First-principles data

compound, space group, method, result
YNp2O6, P-1, r2SCAN+U, O 2p orbital occupancy per atom 4.7; occupied O 2p band centre relative to the VBM -3.29 eV
MnRuAl2, P4/mmm, DFT-r2SCAN, Mn 3d orbital occupancy per atom 5.7; band center ε_3d − EF of occupied Mn states -2.89 eV; Ru 4d orbital occupancy per atom 7.7; band center ε_4d − EF of occupied Ru states -2.73 eV; Al 3p orbital occupancy per atom 2.2; band center ε_3p − EF of occupied Al states -4.07 eV
monoclinic Mg₆In₂Ga, C2/m, DFT-r2SCAN, Ga 4p orbital occupancy per atom 3.1; band center ε_4p − EF of occupied Ga states -2.65 eV
monoclinic Zr₂TiNi₃PdAs₄, Pm, DFT-r2SCAN, Zr 4d orbital occupancy per atom 3.2; band center ε_4d − EF of occupied Zr states -3.00 eV; Ti 3d orbital occupancy per atom 2.9; band center ε_3d − EF of occupied Ti states -2.25 eV; Ni 3d orbital occupancy per atom 8.9; band center ε_3d − EF of occupied Ni states -2.20 eV
tetragonal Ir₂ZnSi, P4/mmm, DFT-r2SCAN, Ir 5d orbital occupancy per atom 8.2; band center ε_5d − EF of occupied Ir states -3.62 eV; Zn 3d orbital occupancy per atom 10; band center ε_3d − EF of occupied Zn states -7.50 eV; Si 3p orbital occupancy per atom 2.8; band center ε_3p − EF of occupied Si states -6.15 eV
trigonal RaMgBiH, P3m1, r2SCAN+rVV10, Bi 6s orbital occupancy per atom 1.8; occupied Bi 6s band centre relative to the VBM -9.58 eV; Bi 6p orbital occupancy per atom 5.0; occupied Bi 6p band centre relative to the VBM -0.97 eV; H 1s orbital occupancy per atom 1.7; occupied H 1s band centre relative to the VBM -2.91 eV
rhombohedral CaMgSe₂, R3̄m, DFT-r2SCAN, Se 4p orbital occupancy per atom 5.4; occupied Se 4p band centre relative to the VBM -1.84 eV
Fr2ZnPb, Cmcm, DFT-r2SCAN, Zn 3d orbital occupancy per atom 10; occupied Zn 3d band centre relative to the VBM -7.13 eV; Pb 6s orbital occupancy per atom 1.8; occupied Pb 6s band centre relative to the VBM -8.02 eV; Pb 6p orbital occupancy per atom 3.9; occupied Pb 6p band centre relative to the VBM -1.09 eV
triclinic C₃₀H₁₄CuF₈O₄, P1̄, r2SCAN+rVV10, O 2p orbital occupancy per atom 4.7; occupied O 2p band centre relative to the VBM -4.45 eV; F 2p orbital occupancy per atom 5.2; occupied F 2p band centre relative to the VBM -6.27 eV
monoclinic Hg₂Tl₆Se₂S, C2/m, r2SCAN+rVV10, Hg 5d orbital occupancy per atom 9.9; occupied Hg 5d band centre relative to the VBM -7.08 eV; Tl 6s orbital occupancy per atom 1.8; occupied Tl 6s band centre relative to the VBM -5.21 eV; Tl 6p orbital occupancy per atom 1.3; Se 4p orbital occupancy per atom 4.5
cubic AuIn₅S₈, F4̄3m, DFT-r2SCAN, Au 5d orbital occupancy per atom 9.7; occupied Au 5d band centre relative to the VBM -2.75 eV; In 5s orbital occupancy per atom 0.9; occupied In 5s band centre relative to the VBM -6.42 eV; In 5p orbital occupancy per atom 1.5; S 3p orbital occupancy per atom 4.7
tetragonal Fe₅B₂As, I4/mcm, DFT-r2SCAN, Fe 3d orbital occupancy per atom 6.8; band center ε_3d − EF of occupied Fe states -2.97 eV; B 2p orbital occupancy per atom 2.8; band center ε_2p − EF of occupied B states -5.11 eV; As 4s orbital occupancy per atom 1.6; band center ε_4s − EF of occupied As states -13.17 eV
tetragonal BaZnSbF, P4/nmm, DFT-r2SCAN, Sb 5p orbital occupancy per atom 4.7; band center ε_5p − EF of occupied Sb states -2.27 eV; F 2p orbital occupancy per atom 5.7; band center ε_2p − EF of occupied F states -6.01 eV
orthorhombic Ba₂HfSe₃S, Immm, r2SCAN+rVV10, Ba 5p orbital occupancy per atom 6.0; occupied Ba 5p band centre relative to the VBM -12.50 eV; Hf 5d orbital occupancy per atom 2.8; Se 4p orbital occupancy per atom 5.1; occupied Se 4p band centre relative to the VBM -1.62 eV; S 3p orbital occupancy per atom 4.9
monoclinic RbK(NO₃)₂, C2/c, DFT-r2SCAN, Rb 4p orbital occupancy per atom 6.0; occupied Rb 4p band centre relative to the VBM -8.63 eV; K 3p orbital occupancy per atom 6.0; occupied K 3p band centre relative to the VBM -11.40 eV; N 2p orbital occupancy per atom 1.8; occupied N 2p band centre relative to the VBM -7.66 eV
hexagonal W₂N, P6₃/mmc, DFT-r2SCAN, W 5d orbital occupancy per atom 4.6; band center ε_5d − EF of occupied W states -3.36 eV; N 2p orbital occupancy per atom 4.1; band center ε_2p − EF of occupied N states -6.34 eV